Computed values

Task: estimate the optB88-vdW//rev-vdW-DF2 result for the surface step SiH₄* + I* → SiH₃* + HI* on the Si-terminated Mo₃Si(110) surface carrying 5.9 preadsorbed I per nm² (periodic surface cell of 1.35 square nanometres) (remark: the same calculation in rev-vdW-DF2 missed its lab check on clean surfaces' barriers; an adsorbed state may be short-lived).
Answer: ETS − E(separately adsorbed products) 0.64 eV

Q: What does RPBE//rev-vdW-DF2 give for the reaction SiH2Cl2* → SiH2Cl* + Cl* on Si-terminated MnP-type RhSi(011) (axes b < a < c) precovered with 4.4 PF3 per nm² (periodic surface cell of 1.58 square nanometres)?
A: The ETS − E(separately adsorbed products) is 1.65 eV and the transition-state energy referenced to the vapour-phase reactant is 2.71 eV.

Task: estimate the RPBE//rev-vdW-DF2 result for Si₂H₆* → SiH₃SiH₂* + H* on the Si-terminated CoSi₂(111) surface with 3.6 CO/nm² preadsorbed (periodic surface cell of 1.12 square nanometres) (remark: an adsorbed state may be short-lived).
Answer: ETS − E(separately adsorbed products) 1.09 eV

Task: estimate the optB88-vdW//rev-vdW-DF2 result for CH₃CH₂I* dissociation to CH₂CH₂I* + H* on I/Ru(0001) with 4.9 I atoms/nm² (periodic surface cell of 1.02 square nanometres) (remark: the same calculation in rev-vdW-DF2 missed its lab check on clean surfaces' barriers; an adsorbed state may be short-lived).
Answer: ETS − E(separately adsorbed products) 0.59 eV

Task: estimate the rev-vdW-DF2 result for the reaction Co(iPr-dad)2* → Co(iPr-dad)* + iPr-dad* on Co/Si-terminated CoSi(100) precovered with 15.4 Si per nm² (1.56 nm² cell, iPr-dad: 1,4-diisopropyl-1,4-diazabutadiene) (remark: this method missed its lab check on clean surfaces' barriers; the surface itself rearranges; the layer rearranges into a higher form than its reference, and a lower one may exist; an adsorbed state may be short-lived; the barrier may be far too high, as the path may not begin at the reactant's lowest pose; the layer is metastable; only an estimate, as no saddle converged).
Answer: ETS − E(separately adsorbed products) 3.56 eV

Task: estimate the rev-vdW-DF2 result for the surface reaction N₂H₄(ads) + F(ads) → NH₂NH(ads) + HF(ads) on Mo(321) bearing 10.8 preadsorbed F per nm² (periodic surface cell of 1.11 square nanometres) (remark: this method missed its lab check on clean surfaces' barriers).
Answer: ETS − E(separately adsorbed products) 0.56 eV

Task: estimate the optB88-vdW//rev-vdW-DF2 result for AlH(CH₃)₂* → Al(CH₃)₂* + H* on the Al-terminated Al₃Ta(110) surface with 3.6 N(CH₃)₂/nm² preadsorbed (periodic surface cell of 1.4 square nanometres) (remark: the same calculation in rev-vdW-DF2 missed its lab check on clean surfaces' barriers; the layer rearranges into a higher form than its reference, and a lower one may exist).
Answer: ETS − E(separately adsorbed products) 0.74 eV

Task: estimate the rev-vdW-DF2 result for Si₂H₆* dissociating into SiH₃SiH₂* and H* on Ru/Si-terminated RuSi (CsCl type) (110) precovered with 2.1 trimethylenemethane per square nanometre (0.97 nm² cell, tmm: trimethylenemethane) (remark: this method missed its lab check on clean surfaces' barriers; a bond is so stretched that an adsorbate may be little more than its pieces).
Answer: ETS − E(separately adsorbed products) 0.69 eV

Task: estimate the rev-vdW-DF2 result for the reaction H2* + Cl* → HCl* + H* on Ni-terminated δ-Ni2Si(100) (axes b < a < c) precovered with 5.7 Cl per nm² (periodic surface cell of 1.05 square nanometres) (remark: this method missed its lab check on clean surfaces' barriers; an adsorbed state may be short-lived).
Answer: ETS − E(separately adsorbed products) 0.60 eV

Task: estimate the rev-vdW-DF2 result for HI dissociation (HI* → H* + I*) on TaSi₂(101̄2), Si terminated, at an I precoverage of 6.5 per nm² (periodic surface cell of 1.53 square nanometres) (remark: this method missed its lab check on clean surfaces' barriers; the surface itself rearranges; the barrier may be too high, as the path starts above the reactants' lowest state; the layer rearranges into a higher form than its reference, and a lower one may exist; the search may have missed a lower arrangement of the layer).
Answer: ETS − E(separately adsorbed products) 1.05 eV

Q: What does optB88-vdW//rev-vdW-DF2 give for the surface reaction N₂H₄(ads) + Cl(ads) → NH₂NH(ads) + HCl(ads) on Ir(111) bearing 7.8 preadsorbed Cl per nm² (periodic surface cell of 1.03 square nanometres) (remark: the same calculation in rev-vdW-DF2 missed its lab check on clean surfaces' barriers; the barrier may be too high, as the path starts above the reactants' lowest state; the layer rearranges into a higher form than its reference, and a lower one may exist; the search may have missed a lower arrangement of the layer)?
A: The ETS − E(separately adsorbed products) is 0.29 eV.

Q: What does RPBE//rev-vdW-DF2 give for SiH₃Cl* → SiH₂Cl* + H* over Si-terminated tetragonal MoSi₂(112) in the presence of 2.4 (CH₃)₃CN per nm² (periodic surface cell of 1.65 square nanometres)?
A: The ETS − E(separately adsorbed products) is 1.46 eV and the transition-state energy referenced to the vapour-phase reactant is 1.28 eV.

Task: estimate the RPBE//rev-vdW-DF2 result for SiH₄* → SiH₃* + H* on the Si-terminated NiSi₂(111) surface with 5.2 CH₂CHCH₂/nm² preadsorbed (periodic surface cell of 1.15 square nanometres) (remark: the surface itself rearranges; the layer has a lower arrangement that the search missed; the search may have missed a lower arrangement of the layer).
Answer: ETS − E(separately adsorbed products) 1.84 eV

Task: estimate the rev-vdW-DF2 result for the reaction SiH2I2* → SiH2I* + I* on Si-terminated PtSi(011) (axes b < a < c) precovered with 15.8 Si per nm² (1.58 nm² cell) (remark: this method missed its lab check on clean surfaces' barriers; the surface itself rearranges; the layer rearranges into a lower form than its reference; the search may have missed a lower arrangement of the layer).
Answer: ETS − E(separately adsorbed products) 1.61 eV

Q: What does r²SCAN+rVV10//rev-vdW-DF2 give for the reaction WOF4* → WOF3* + F* on Si-terminated tetragonal WSi2(112) precovered with 12.1 O per nm² (1.24 nm² cell) (remark: the same calculation in rev-vdW-DF2 missed its lab check on clean surfaces' barriers; the surface itself rearranges; the layer rearranges into a higher form than its reference, and a lower one may exist; the barrier may be too high, as the path starts above the reactants' lowest state; may include a further rebuilding of the surface; DFT didn't follow the whole path; an earlier saddle may be higher)?
A: The ETS − E(separately adsorbed products) is 1.55 eV.

Q: What does RPBE//rev-vdW-DF2 give for the reaction OH* → H* + O* on Al/Rh-terminated RhAl(110) precovered with 5.9 Al(CH3) per nm² (1.01 nm² cell) (remark: an adsorbed state may be short-lived; the layer rearranges into a higher form than its reference, and a lower one may exist; only an estimate, as no saddle converged)?
A: The ETS − E(separately adsorbed products) is 0.54 eV.